Relaxed structures from a DFT study of As on S's site in Ge4SeS3 (P-1)

They can include metastable forms and reference structures, such as a clean host or a free molecule. Learned potentials proposed many of the starting structures, and made any amorphous part.

A periodic cell (AsGe32S23Se8, charge +3), relaxed in r2SCAN+rVV10 with forces of up to 0.10 eV/Å left:
64
Lattice="2.3529 -11.3034 -0.0003 -11.5463 -0.0593 -0.0006 -3.515 2.8268 -10.6645" pbc="T T T"
Ge -12.565 -7.525 -9.45
Ge -2.293 -1.716 -9.472
Ge -6.712 -7.639 -9.391
Ge -4.347 -4.595 -9.371
Ge -10.318 -4.507 -9.374
Ge -8.106 -1.748 -9.423
Ge -11.473 0.941 -9.361
Ge -5.685 1.012 -9.377
S -9.109 -7.935 -9.092
S -3.384 -7.839 -9.088
S -12.6 -5.065 -9.105
S -6.75 -5.115 -9.114
S -4.63 -2.223 -9.109
S -13.889 0.612 -9.078
S -8.121 0.637 -9.072
S -10.451 -2.191 -9.048
S -9.709 -5.086 -7.154
S -3.924 -5.02 -7.047
Se -7.548 -2.149 -6.983
Se -1.785 -2.127 -6.968
S -10.957 0.609 -6.981
S -5.186 0.633 -7.013
Se -6.288 -7.806 -6.887
Se -0.472 -7.814 -6.93
Ge -9.491 -7.504 -6.756
Ge -3.775 -7.423 -6.731
Ge -7.403 -4.63 -6.679
Ge -1.563 -4.616 -6.695
Ge -5.032 -1.761 -6.719
Ge -8.569 0.945 -6.671
Ge -2.797 0.951 -6.695
Ge -10.851 -1.776 -6.614
Ge -1.685 -6.896 -4.339
Ge -9.84 -9.501 -3.968
Ge -4.145 -9.464 -3.952
Ge -11.2 -3.875 -3.953
Ge -5.431 -3.732 -3.983
Ge -3.167 -0.889 -3.998
Ge -8.93 -1.09 -3.947
Ge -7.523 -6.771 -3.763
Se -12.167 -0.725 -3.765
S -1.73 -9.17 -3.744
Se -10.901 -6.393 -3.674
S -8.821 -3.509 -3.678
S -3.099 -3.279 -3.738
Se -6.399 -0.692 -3.732
S -7.462 -9.15 -3.563
Se -4.942 -6.222 -3.627
As -2.989 -6.217 -2.107
S 1.201 -9.131 -1.586
S -5.869 -3.47 -1.613
S -0.252 -3.507 -1.63
S -9.335 -0.743 -1.563
S -3.509 -0.555 -1.611
S -4.638 -9.31 -1.464
S -8.052 -6.305 -1.489
Ge -2.705 -3.742 -1.421
Ge -1.204 -9.45 -1.347
Ge -8.262 -3.849 -1.319
Ge -0.196 -1.086 -1.27
Ge -7.026 -9.668 -1.215
Ge -10.406 -6.808 -1.165
Ge -5.889 -1.047 -1.236
Ge -4.491 -7.254 -0.346

A periodic cell (AsGe32S23Se8, atomic moments summing to 0.7 μB), relaxed in r2SCAN+rVV10 with forces of up to 0.14 eV/Å left:
64
Lattice="2.3529 -11.3034 -0.0003 -11.5463 -0.0593 -0.0006 -3.515 2.8268 -10.6645" pbc="T T T"
Ge -4.533 -4.581 -9.474
Ge -8.043 -1.783 -9.451
Ge -6.798 -7.454 -9.403
Ge -1.054 -7.406 -9.44
Ge -10.278 -4.616 -9.406
Ge -2.253 -1.753 -9.404
Ge -11.461 0.991 -9.364
Ge -5.678 1.016 -9.375
S -9.183 -7.887 -9.097
S -3.417 -7.859 -9.083
S -6.884 -5.039 -9.054
S -10.413 -2.213 -9.074
S -4.621 -2.184 -9.051
S -13.856 0.602 -9.063
S -8.083 0.632 -9.089
S -12.642 -5.056 -9.047
S -9.719 -5.062 -7.056
Se -0.536 -7.783 -6.96
S -3.944 -5.042 -7.025
Se -7.52 -2.169 -6.956
S -10.921 0.611 -7.003
S -5.153 0.625 -6.988
Se -6.307 -7.815 -6.916
Se -1.749 -2.141 -6.917
Ge -9.574 -7.462 -6.742
Ge -3.781 -7.424 -6.716
Ge -7.362 -4.681 -6.691
Ge -1.607 -4.672 -6.669
Ge -10.791 -1.792 -6.691
Ge -5.013 -1.77 -6.675
Ge -8.544 0.963 -6.708
Ge -2.78 0.999 -6.686
Ge -9.947 -9.501 -3.979
Ge -4.153 -9.529 -4.015
Ge -7.713 -6.761 -3.953
Ge -1.968 -6.738 -3.975
Ge -11.13 -3.865 -3.965
Ge -5.322 -3.865 -3.967
Ge -8.884 -1.116 -3.956
Ge -3.134 -1.066 -3.959
Se -12.162 -0.719 -3.754
S -7.578 -9.158 -3.655
S -1.793 -9.144 -3.719
Se -10.997 -6.38 -3.731
Se -5.205 -6.383 -3.675
S -8.751 -3.517 -3.654
Se -6.371 -0.746 -3.731
S -2.968 -3.464 -3.625
S -4.636 -9.202 -1.616
S 1.093 -9.102 -1.608
S -8.116 -6.327 -1.599
S -5.805 -3.523 -1.607
S -0.047 -3.441 -1.597
S -9.283 -0.678 -1.587
S -3.504 -0.626 -1.597
As -2.203 -6.359 -1.472
Ge -7.012 -9.572 -1.305
Ge -1.295 -9.5 -1.337
Ge -8.194 -3.915 -1.304
Ge -2.422 -3.869 -1.284
Ge -11.665 -1.1 -1.271
Ge -4.656 -6.822 -1.225
Ge 1.051 -6.7 -1.233
Ge -5.86 -1.105 -1.236

A periodic cell (AsGe32S23Se8, charge +2, atomic moments summing to 0.7 μB), relaxed in r2SCAN+rVV10 with forces of up to 0.11 eV/Å left:
64
Lattice="2.3529 -11.3034 -0.0003 -11.5463 -0.0593 -0.0006 -3.515 2.8268 -10.6645" pbc="T T T"
Ge -1.083 -7.414 -9.483
Ge -2.285 -1.729 -9.453
Ge -6.743 -7.606 -9.384
Ge -10.347 -4.56 -9.371
Ge -8.092 -1.766 -9.41
Ge -11.474 0.96 -9.351
Ge -5.708 1.016 -9.393
Ge -4.363 -4.618 -9.339
S -9.14 -7.917 -9.079
S -3.437 -7.837 -9.11
S -6.786 -5.112 -9.1
S -12.705 -5.04 -9.104
S -10.445 -2.198 -9.053
S -4.635 -2.227 -9.103
S -13.883 0.609 -9.084
S -8.122 0.631 -9.067
S -9.746 -5.06 -7.089
Se -0.509 -7.794 -6.959
S -3.963 -5.023 -7.005
Se -7.55 -2.156 -6.956
Se -1.787 -2.117 -6.951
S -10.954 0.607 -6.98
S -5.187 0.637 -7.029
Se -6.304 -7.809 -6.88
Ge -9.533 -7.475 -6.74
Ge -3.787 -7.436 -6.738
Ge -7.423 -4.644 -6.678
Ge -1.593 -4.62 -6.703
Ge -5.034 -1.757 -6.728
Ge -8.568 0.949 -6.674
Ge -2.801 0.973 -6.711
Ge -10.84 -1.787 -6.644
Ge -1.656 -6.883 -4.367
Ge -9.847 -9.51 -3.97
Ge -11.163 -3.889 -3.954
Ge -5.398 -3.771 -3.969
Ge -3.179 -0.889 -3.991
Ge -4.15 -9.461 -3.933
Ge -8.928 -1.102 -3.943
S -1.726 -9.181 -3.762
Se -12.174 -0.729 -3.764
Ge -7.468 -6.773 -3.745
Se -10.831 -6.408 -3.719
S -8.797 -3.51 -3.655
S -3.082 -3.277 -3.737
Se -6.4 -0.705 -3.744
S -7.46 -9.154 -3.584
Se -4.862 -6.243 -3.577
As -2.854 -6.218 -2.093
S 1.189 -9.141 -1.595
S -5.849 -3.476 -1.6
S -0.205 -3.506 -1.624
S -9.329 -0.741 -1.569
S -3.527 -0.552 -1.602
S -4.615 -9.314 -1.477
S -8.043 -6.323 -1.481
Ge -1.231 -9.445 -1.37
Ge -2.652 -3.744 -1.423
Ge -8.234 -3.863 -1.295
Ge -0.183 -1.089 -1.275
Ge -7.015 -9.66 -1.224
Ge -10.417 -6.805 -1.202
Ge -5.904 -1.045 -1.246
Ge -4.487 -7.181 -0.406

A periodic cell (AsGe32S23Se8, atomic moments summing to 0.7 μB), relaxed in r2SCAN+rVV10:
64
Lattice="2.3529 -11.3034 -0.0003 -11.5463 -0.0593 -0.0006 -3.515 2.8268 -10.6645" pbc="T T T"
Ge -8.037 -1.786 -9.451
Ge -6.806 -7.441 -9.418
Ge -1.089 -7.393 -9.443
Ge -10.314 -4.644 -9.379
Ge -4.506 -4.624 -9.354
Ge -2.241 -1.784 -9.411
Ge -11.448 0.986 -9.371
Ge -5.677 1.033 -9.37
S -9.177 -7.886 -9.095
S -6.899 -5.027 -9.052
S -10.409 -2.227 -9.08
S -4.617 -2.205 -9.063
S -13.841 0.577 -9.074
S -8.073 0.636 -9.083
S -3.435 -7.839 -9.039
S -12.701 -5.053 -9.017
Se -0.53 -7.795 -6.977
S -9.751 -5.057 -7.018
S -4.002 -5.02 -6.962
S -10.922 0.596 -7.007
S -5.157 0.63 -6.993
Se -6.322 -7.809 -6.916
Se -7.531 -2.151 -6.943
Se -1.752 -2.136 -6.904
Ge -9.579 -7.46 -6.733
Ge -3.817 -7.41 -6.671
Ge -7.393 -4.67 -6.684
Ge -10.782 -1.807 -6.705
Ge -5.024 -1.768 -6.683
Ge -8.546 0.964 -6.711
Ge -2.777 0.993 -6.702
Ge -1.644 -4.66 -6.648
Ge -9.945 -9.514 -3.973
Ge -4.188 -9.525 -4.007
Ge -1.899 -6.763 -4.003
Ge -11.096 -3.855 -3.984
Ge -8.878 -1.109 -3.971
Ge -7.695 -6.737 -3.934
Ge -5.29 -3.866 -3.933
Ge -3.111 -1.087 -3.936
S -1.806 -9.149 -3.764
Se -10.952 -6.392 -3.824
S -8.721 -3.506 -3.669
Se -12.149 -0.725 -3.721
Se -6.371 -0.738 -3.748
S -7.589 -9.14 -3.643
Se -5.195 -6.377 -3.65
S -2.938 -3.474 -3.591
S -4.643 -9.204 -1.623
S 1.049 -9.068 -1.607
As -2.241 -6.378 -1.562
S -8.153 -6.315 -1.587
S -5.809 -3.505 -1.585
S 0.012 -3.464 -1.609
S -9.261 -0.686 -1.595
S -3.52 -0.603 -1.59
Ge -1.328 -9.455 -1.387
Ge -7.006 -9.582 -1.292
Ge 0.968 -6.662 -1.323
Ge -8.207 -3.904 -1.303
Ge -4.682 -6.799 -1.162
Ge -2.368 -3.88 -1.234
Ge -11.621 -1.129 -1.239
Ge -5.867 -1.079 -1.243

A periodic cell (AsGe72S53Se18, atomic moments summing to 0.7 μB), relaxed in r2SCAN+rVV10:
144
Lattice="6.8548 8.5378 -10.6638 6.9353 8.5062 10.6651 10.3842 -8.4173 -10.6642" pbc="T T T"
Ge 14.562 1.176 -17.369
Ge 14.243 -0.904 -14.651
Ge 16.457 1.88 -14.595
Ge 13.082 4.752 -14.626
Ge 18.845 4.796 -14.635
Se 14.365 -3.43 -14.4
S 16.604 -0.547 -14.363
Se 13.188 2.229 -14.35
Se 18.979 2.278 -14.412
S 15.434 5.148 -14.279
S 21.213 5.162 -14.321
S 13.73 -0.592 -12.271
S 10.268 2.263 -12.256
S 12.571 5.083 -12.276
S 18.359 5.141 -12.264
S 11.45 -3.392 -12.242
As 16.172 2.206 -12.114
Ge 11.358 -0.975 -11.969
Ge 10.184 4.679 -11.975
Ge 13.719 1.798 -11.887
Ge 15.991 4.699 -11.939
Ge 12.51 7.503 -11.916
Ge 18.284 7.539 -11.921
Ge 17.371 1.203 -9.468
Ge 13.887 4.014 -9.456
Ge 10.473 -7.323 -9.433
Ge 12.798 -4.514 -9.366
Ge 9.306 -1.672 -9.422
Ge 15.072 -1.646 -9.416
Ge 11.639 1.159 -9.4
Ge 8.122 3.976 -9.434
Ge 19.665 4.047 -9.424
Ge 10.449 6.793 -9.376
Ge 16.216 6.819 -9.396
Ge 21.992 6.864 -9.367
S 12.699 -2.097 -9.082
S 9.247 0.743 -9.08
S 11.522 3.568 -9.096
S 17.303 3.611 -9.065
S 8.062 6.391 -9.076
S 13.831 6.427 -9.082
S 19.611 6.465 -9.053
S 10.35 9.214 -9.097
S 16.112 9.252 -9.102
S 21.896 9.28 -9.078
S 10.415 -4.913 -9.048
S 15.008 0.763 -9.039
S 7.564 -4.957 -6.992
S 6.394 0.702 -7.016
S 12.164 0.729 -7.031
Se 14.391 3.617 -6.962
S 5.207 6.348 -7.018
S 10.977 6.383 -7.019
S 16.747 6.41 -7.02
Se 7.444 9.241 -6.957
Se 9.79 -2.058 -6.936
Se 15.562 -2.036 -6.935
Se 8.618 3.594 -6.949
Se 20.165 3.657 -6.942
Se 13.209 9.265 -6.947
Se 18.979 9.309 -6.936
Ge 9.928 -4.589 -6.675
Ge 6.528 -1.7 -6.721
Ge 12.297 -1.67 -6.724
Ge 8.76 1.069 -6.71
Ge 14.523 1.097 -6.684
Ge 5.353 3.943 -6.731
Ge 11.121 3.981 -6.724
Ge 16.893 4.011 -6.709
Ge 7.574 6.717 -6.711
Ge 13.344 6.743 -6.709
Ge 19.104 6.785 -6.694
Ge 9.949 9.622 -6.731
Ge 15.718 9.656 -6.732
Ge 5.042 1.867 -3.979
Ge 10.803 1.914 -3.973
Ge 16.586 1.932 -3.976
Ge 9.61 7.572 -3.97
Ge 15.393 7.586 -3.977
Ge 17.624 10.357 -3.953
Ge 14.229 13.239 -3.979
Ge 8.416 -0.993 -3.947
Ge 14.206 -0.976 -3.947
Ge 7.242 4.654 -3.947
Ge 13.023 4.675 -3.95
Ge 18.796 4.702 -3.947
Ge 11.845 10.335 -3.94
Se 14.357 10.714 -3.751
Se 5.167 -0.663 -3.741
Se 10.933 -0.606 -3.735
Se 16.713 -0.59 -3.725
S 7.405 2.244 -3.671
S 13.172 2.273 -3.657
S 18.949 2.3 -3.657
Se 9.752 5.051 -3.737
Se 15.529 5.06 -3.73
S 11.975 7.929 -3.661
S 17.758 7.948 -3.653
S 16.598 13.599 -3.666
S 2.265 -0.631 -1.588
S 8.021 -0.572 -1.59
S 13.799 -0.552 -1.581
S 4.549 2.186 -1.612
S 10.307 2.243 -1.611
S 16.084 2.259 -1.607
S 6.844 5.053 -1.589
S 12.62 5.095 -1.588
S 9.104 7.905 -1.606
S 14.897 7.912 -1.615
S 11.458 10.746 -1.581
S 13.749 13.559 -1.611
Ge 2.165 1.786 -1.303
Ge 7.915 1.84 -1.315
Ge 13.698 1.864 -1.302
Ge 10.249 4.655 -1.254
Ge 6.72 7.501 -1.331
Ge 12.516 7.513 -1.308
Ge 9.06 10.314 -1.254
Ge 14.838 10.331 -1.262
Ge 11.362 13.158 -1.299
Ge 4.486 4.605 -1.245
Ge 16.017 4.672 -1.245
Ge 13.687 15.972 -1.242
Ge 5.864 1.127 1.235
Ge 11.625 1.154 1.24
Ge 10.457 6.807 1.237
Ge 8.197 3.94 1.297
Ge 13.965 3.972 1.313
Ge 12.789 9.618 1.294
S 5.808 3.542 1.599
S 11.579 3.572 1.603
S 8.091 6.357 1.578
S 13.868 6.392 1.576
S 10.41 9.218 1.601
S 12.689 12.041 1.569
S 2.951 3.491 3.648
S 7.553 9.18 3.628
S 8.721 3.524 3.654
Se 10.953 6.423 3.726
Ge 7.69 6.792 3.94
Ge 5.317 3.856 3.966
Ge 11.086 3.896 3.971
Ge 9.9 9.543 3.964
Ge 9.595 7.464 6.707

A periodic cell (AsGe72S53Se18, charge +2, atomic moments summing to 0.7 μB), relaxed in r2SCAN+rVV10:
144
Lattice="6.8548 8.5378 -10.6638 6.9353 8.5062 10.6651 10.3842 -8.4173 -10.6642" pbc="T T T"
Ge 14.595 1.188 -17.379
Ge 16.706 1.689 -14.994
Ge 14.272 -0.876 -14.578
Ge 13.055 4.817 -14.635
Ge 18.834 4.78 -14.634
Se 14.388 -3.396 -14.373
S 15.37 5.319 -14.386
S 21.191 5.158 -14.306
Se 13.541 2.357 -14.203
As 15.574 2.355 -12.728
S 12.58 5.135 -12.265
S 18.249 5.085 -12.298
S 11.474 -3.437 -12.21
S 13.769 -0.71 -12.123
S 10.368 2.268 -12.11
Ge 15.818 4.836 -12.071
Ge 11.388 -1.055 -11.866
Ge 10.205 4.726 -11.946
Ge 18.271 7.511 -11.926
Ge 12.514 7.552 -11.91
Ge 13.885 1.438 -11.057
Ge 10.494 -7.328 -9.437
Ge 15.145 -1.831 -9.404
Ge 9.325 -1.697 -9.419
Ge 8.135 3.985 -9.429
Ge 13.87 4.035 -9.415
Ge 19.705 4.054 -9.435
Ge 10.482 6.792 -9.362
Ge 16.261 6.815 -9.37
Ge 22.034 6.852 -9.36
Ge 12.835 -4.565 -9.336
Ge 11.581 1.194 -9.337
Ge 17.588 1.157 -9.338
S 12.769 -2.145 -9.052
S 9.24 0.736 -9.065
S 15.15 0.663 -9.094
S 11.513 3.576 -9.057
S 17.331 3.553 -9.116
S 8.092 6.395 -9.071
S 13.854 6.428 -9.064
S 19.639 6.46 -9.054
S 10.395 9.209 -9.083
S 16.167 9.233 -9.067
S 21.931 9.276 -9.075
S 10.445 -4.925 -9.032
S 7.58 -4.953 -7.001
S 6.398 0.711 -7.005
S 12.189 0.711 -7.036
Se 14.403 3.604 -6.96
S 5.233 6.355 -7.006
S 11.001 6.377 -6.998
S 16.792 6.378 -7.011
Se 9.831 -2.068 -6.932
Se 8.612 3.594 -6.935
Se 7.513 9.203 -6.944
Se 13.263 9.257 -6.919
Se 19.027 9.296 -6.872
Ge 9.936 -4.587 -6.682
Ge 6.547 -1.693 -6.712
Ge 12.338 -1.709 -6.699
Ge 8.756 1.08 -6.673
Ge 14.513 1.109 -6.684
Ge 5.366 3.951 -6.72
Ge 11.111 3.982 -6.663
Ge 16.93 3.975 -6.74
Ge 7.612 6.677 -6.706
Ge 13.371 6.733 -6.686
Ge 19.156 6.759 -6.69
Ge 10.028 9.598 -6.717
Ge 15.772 9.657 -6.708
Ge 8.408 -0.83 -3.951
Ge 5.07 1.894 -3.967
Ge 10.845 1.919 -3.951
Ge 16.61 1.917 -3.955
Ge 9.71 7.542 -3.981
Ge 14.209 -0.979 -3.921
Ge 7.288 4.666 -3.949
Ge 13.064 4.676 -3.937
Ge 18.817 4.7 -3.925
Ge 15.469 7.597 -3.94
Ge 11.966 10.297 -3.947
Ge 14.267 13.211 -3.948
Se 5.19 -0.633 -3.739
Se 10.949 -0.6 -3.741
Se 16.732 -0.609 -3.729
S 7.435 2.27 -3.654
S 13.216 2.265 -3.665
S 18.975 2.294 -3.658
Se 9.806 5.027 -3.732
Se 15.58 5.062 -3.731
S 6.3 7.785 -3.735
S 12.079 7.901 -3.657
Ge 17.849 10.349 -3.703
Se 8.698 10.666 -3.727
Se 14.501 10.689 -3.695
S 17.86 7.964 -3.553
S 16.617 13.598 -3.641
S 2.282 -0.637 -1.571
S 13.801 -0.589 -1.565
S 8.035 -0.533 -1.575
S 4.578 2.189 -1.595
S 10.352 2.226 -1.587
S 16.107 2.235 -1.595
S 6.885 5.081 -1.568
S 12.67 5.068 -1.569
S 9.205 7.855 -1.61
S 14.97 7.886 -1.577
S 11.508 10.721 -1.582
S 13.745 13.544 -1.592
Ge 6.812 7.494 -1.358
Ge 2.187 1.785 -1.3
Ge 13.709 1.837 -1.304
Ge 7.95 1.874 -1.292
Ge 12.578 7.484 -1.288
Ge 11.364 13.145 -1.293
Ge 4.517 4.598 -1.22
Ge 10.296 4.635 -1.234
Ge 16.03 4.646 -1.244
Ge 9.146 10.254 -1.246
Ge 14.909 10.299 -1.195
Ge 13.696 15.963 -1.247
Ge 5.911 1.116 1.255
Ge 11.685 1.142 1.283
Ge 8.219 3.936 1.309
Ge 13.991 3.96 1.301
Ge 10.491 6.8 1.254
Ge 12.812 9.634 1.301
S 5.834 3.532 1.625
S 11.608 3.56 1.608
S 8.115 6.366 1.584
S 13.899 6.388 1.588
S 10.419 9.226 1.603
S 12.702 12.049 1.577
S 2.983 3.465 3.681
S 8.744 3.523 3.66
Se 5.222 6.37 3.746
Se 10.981 6.417 3.736
S 7.578 9.165 3.67
Se 9.792 12.069 3.716
Ge 5.35 3.839 3.996
Ge 11.114 3.887 3.975
Ge 7.739 6.748 3.951
Ge 9.956 9.55 3.975
Ge 9.611 7.468 6.73

A periodic cell (AsGe72S53Se18, charge -1), relaxed in r2SCAN+rVV10:
144
Lattice="6.8548 8.5378 -10.6638 6.9353 8.5062 10.6651 10.3842 -8.4173 -10.6642" pbc="T T T"
Se 17.816 0.818 -17.628
Ge 14.554 1.183 -17.356
Ge 14.236 -0.907 -14.64
Ge 16.488 1.861 -14.587
Ge 13.096 4.737 -14.62
Ge 18.856 4.801 -14.632
Se 14.381 -3.44 -14.417
S 16.616 -0.572 -14.39
Se 13.215 2.217 -14.371
S 15.453 5.123 -14.31
S 21.234 5.16 -14.348
S 11.46 -3.419 -12.268
S 13.737 -0.627 -12.269
S 10.279 2.243 -12.266
S 12.584 5.066 -12.254
S 18.392 5.121 -12.263
As 16.177 2.192 -12.122
Ge 11.367 -0.996 -11.986
Ge 10.193 4.661 -11.98
Ge 13.705 1.796 -11.872
Ge 15.996 4.696 -11.934
Ge 12.527 7.482 -11.917
Ge 18.307 7.512 -11.927
Ge 17.306 1.266 -9.586
Ge 13.897 4.009 -9.458
Ge 10.475 -7.319 -9.444
Ge 12.8 -4.503 -9.38
Ge 9.293 -1.664 -9.426
Ge 15.058 -1.63 -9.436
Ge 11.637 1.143 -9.394
Ge 8.126 3.976 -9.435
Ge 19.66 4.058 -9.435
Ge 10.462 6.798 -9.381
Ge 16.237 6.835 -9.39
Ge 22.002 6.875 -9.373
S 10.416 -4.909 -9.081
S 12.683 -2.085 -9.087
S 9.229 0.748 -9.086
S 14.958 0.778 -9.087
S 11.521 3.567 -9.098
S 17.282 3.666 -9.088
S 8.073 6.394 -9.094
S 13.848 6.429 -9.096
S 19.619 6.476 -9.081
S 10.352 9.222 -9.096
S 16.115 9.274 -9.087
S 21.894 9.293 -9.078
S 7.561 -4.955 -6.994
S 6.373 0.701 -7.009
S 12.148 0.732 -7.007
Se 14.378 3.618 -6.958
S 5.205 6.347 -7.019
S 10.982 6.374 -7.023
S 16.744 6.415 -7.004
Se 9.774 -2.065 -6.937
Se 15.546 -2.027 -6.949
Se 8.608 3.586 -6.948
Se 20.145 3.656 -6.949
Se 13.203 9.27 -6.949
Se 18.972 9.311 -6.936
Ge 9.934 -4.599 -6.695
Ge 6.506 -1.698 -6.709
Ge 12.279 -1.666 -6.716
Ge 8.746 1.054 -6.72
Ge 14.526 1.091 -6.712
Ge 5.335 3.944 -6.725
Ge 11.119 3.97 -6.73
Ge 16.886 4.007 -6.713
Ge 7.577 6.711 -6.723
Ge 13.356 6.74 -6.729
Ge 19.111 6.782 -6.709
Ge 9.936 9.628 -6.727
Ge 15.714 9.668 -6.721
Ge 8.443 -1.027 -3.964
Ge 14.231 -0.98 -3.975
Ge 5.037 1.861 -3.981
Ge 10.802 1.907 -3.973
Ge 16.587 1.927 -3.984
Ge 7.251 4.643 -3.96
Ge 13.037 4.668 -3.97
Ge 18.812 4.686 -3.971
Ge 9.61 7.572 -3.976
Ge 15.4 7.588 -3.974
Ge 11.856 10.337 -3.964
Ge 17.65 10.356 -3.966
Ge 14.241 13.237 -3.978
Se 8.633 10.687 -3.798
Se 14.373 10.709 -3.752
Se 5.19 -0.666 -3.744
Se 10.953 -0.615 -3.745
Se 16.736 -0.596 -3.749
S 7.405 2.236 -3.686
S 13.176 2.268 -3.674
S 18.954 2.287 -3.679
Se 9.761 5.045 -3.741
Se 15.542 5.058 -3.744
S 11.983 7.928 -3.675
S 17.768 7.946 -3.675
S 16.614 13.592 -3.676
S 2.271 -0.645 -1.605
S 8.038 -0.59 -1.599
S 13.824 -0.569 -1.605
S 4.542 2.177 -1.608
S 10.306 2.226 -1.604
S 16.088 2.245 -1.607
S 6.849 5.037 -1.599
S 12.624 5.078 -1.604
S 9.093 7.903 -1.615
S 14.898 7.903 -1.606
S 11.456 10.738 -1.604
S 13.748 13.549 -1.606
Ge 6.705 7.502 -1.371
Ge 2.159 1.774 -1.32
Ge 7.91 1.823 -1.326
Ge 13.703 1.845 -1.315
Ge 4.484 4.597 -1.261
Ge 10.248 4.637 -1.257
Ge 16.024 4.656 -1.255
Ge 12.512 7.502 -1.32
Ge 9.034 10.318 -1.312
Ge 14.843 10.324 -1.266
Ge 11.354 13.15 -1.32
Ge 13.689 15.961 -1.258
Ge 5.874 1.131 1.227
Ge 11.634 1.164 1.237
Ge 10.453 6.819 1.235
Ge 8.207 3.958 1.295
Ge 13.973 3.977 1.31
Ge 12.789 9.62 1.292
S 5.815 3.546 1.573
S 11.586 3.58 1.588
S 8.089 6.368 1.58
S 13.855 6.396 1.585
S 10.411 9.226 1.582
S 12.685 12.047 1.572
S 2.95 3.494 3.639
S 7.521 9.193 3.602
S 8.715 3.532 3.658
Se 10.936 6.42 3.728
Ge 5.32 3.864 3.94
Ge 7.669 6.828 3.94
Ge 9.859 9.537 3.944
Ge 11.084 3.896 3.959
Ge 9.62 7.454 6.687

A periodic cell (AsGe72S53Se18, charge +1), relaxed in r2SCAN+rVV10:
144
Lattice="6.8548 8.5378 -10.6638 6.9353 8.5062 10.6651 10.3842 -8.4173 -10.6642" pbc="T T T"
Ge 14.598 1.163 -17.392
Ge 16.698 1.698 -14.986
Ge 14.273 -0.892 -14.576
Ge 13.087 4.798 -14.608
Ge 18.848 4.778 -14.627
Se 14.4 -3.427 -14.396
S 15.398 5.3 -14.374
S 21.214 5.149 -14.323
Se 13.621 2.345 -14.184
As 15.654 2.341 -12.678
S 18.293 5.07 -12.278
S 11.483 -3.464 -12.237
S 12.601 5.106 -12.233
S 13.79 -0.727 -12.144
S 10.384 2.236 -12.12
Ge 15.852 4.826 -12.041
Ge 11.405 -1.072 -11.879
Ge 10.224 4.692 -11.931
Ge 12.526 7.524 -11.894
Ge 18.288 7.489 -11.919
Ge 13.841 1.49 -11.127
Ge 10.485 -7.32 -9.463
Ge 12.823 -4.542 -9.353
Ge 15.111 -1.79 -9.414
Ge 9.298 -1.683 -9.404
Ge 8.139 3.978 -9.417
Ge 13.882 4.023 -9.402
Ge 19.689 4.049 -9.439
Ge 10.485 6.79 -9.356
Ge 16.264 6.825 -9.36
Ge 22.02 6.854 -9.373
Ge 11.578 1.143 -9.303
Ge 17.548 1.158 -9.34
S 10.431 -4.92 -9.072
S 9.199 0.738 -9.056
S 15.109 0.686 -9.1
S 17.304 3.567 -9.119
S 8.094 6.392 -9.077
S 13.861 6.427 -9.067
S 19.628 6.459 -9.075
S 10.393 9.21 -9.075
S 21.918 9.282 -9.102
S 12.731 -2.122 -9.05
S 11.518 3.561 -9.045
S 16.162 9.248 -9.041
S 7.58 -4.973 -6.986
S 6.361 0.707 -6.987
S 12.165 0.717 -6.961
S 5.22 6.353 -7.013
S 11.003 6.377 -6.992
S 16.782 6.385 -7
Se 7.49 9.209 -6.964
Se 9.809 -2.073 -6.924
Se 8.606 3.592 -6.923
Se 14.39 3.604 -6.938
Se 20.155 3.653 -6.942
Se 13.249 9.259 -6.913
Se 19.022 9.297 -6.874
Ge 9.946 -4.602 -6.703
Ge 6.518 -1.694 -6.689
Ge 12.313 -1.7 -6.677
Ge 8.729 1.069 -6.679
Ge 14.502 1.102 -6.677
Ge 5.347 3.952 -6.711
Ge 11.111 3.978 -6.669
Ge 16.917 3.982 -6.737
Ge 7.601 6.679 -6.709
Ge 13.379 6.729 -6.692
Ge 19.154 6.757 -6.701
Ge 9.996 9.612 -6.71
Ge 15.752 9.67 -6.686
Ge 8.429 -0.858 -3.956
Ge 5.054 1.88 -3.958
Ge 16.602 1.913 -3.956
Ge 7.291 4.648 -3.961
Ge 9.704 7.539 -3.978
Ge 11.981 10.285 -3.964
Ge 14.234 -0.99 -3.941
Ge 10.836 1.914 -3.946
Ge 13.07 4.666 -3.943
Ge 18.83 4.677 -3.949
Ge 15.462 7.598 -3.926
Ge 14.275 13.207 -3.94
S 6.309 7.769 -3.761
Se 8.724 10.655 -3.778
Se 5.208 -0.66 -3.724
Se 10.959 -0.608 -3.733
S 13.209 2.261 -3.656
S 18.974 2.274 -3.666
Se 9.806 5.019 -3.733
Se 15.581 5.058 -3.736
S 12.082 7.889 -3.659
Ge 17.913 10.33 -3.715
Se 14.503 10.684 -3.698
S 7.42 2.256 -3.65
S 17.863 7.952 -3.58
S 16.633 13.577 -3.631
S 2.29 -0.659 -1.584
S 13.817 -0.602 -1.584
S 8.044 -0.543 -1.577
S 4.567 2.18 -1.59
S 10.341 2.22 -1.577
S 16.104 2.227 -1.594
S 6.882 5.07 -1.585
S 12.669 5.058 -1.574
S 9.193 7.851 -1.61
S 14.96 7.877 -1.56
S 11.511 10.708 -1.591
S 13.75 13.532 -1.58
Ge 6.79 7.494 -1.393
Ge 2.18 1.766 -1.305
Ge 13.712 1.824 -1.299
Ge 7.942 1.86 -1.29
Ge 12.564 7.475 -1.287
Ge 9.136 10.256 -1.296
Ge 11.364 13.132 -1.302
Ge 4.505 4.6 -1.24
Ge 10.291 4.626 -1.237
Ge 16.035 4.638 -1.246
Ge 14.914 10.286 -1.196
Ge 13.7 15.949 -1.243
Ge 5.912 1.117 1.253
Ge 11.683 1.146 1.287
Ge 8.217 3.947 1.301
Ge 13.989 3.961 1.323
Ge 10.473 6.805 1.251
Ge 12.803 9.633 1.311
S 5.833 3.532 1.598
S 11.605 3.561 1.605
S 8.092 6.378 1.585
S 13.869 6.383 1.613
S 10.403 9.226 1.586
S 12.695 12.05 1.587
S 2.969 3.473 3.666
S 8.73 3.53 3.662
Se 5.196 6.375 3.739
Se 10.952 6.416 3.742
S 7.552 9.166 3.675
Ge 5.34 3.838 3.971
Ge 11.105 3.883 3.972
Ge 7.71 6.752 3.958
Ge 9.934 9.546 3.963
Ge 9.634 7.442 6.717
Se 6.363 7.802 6.934
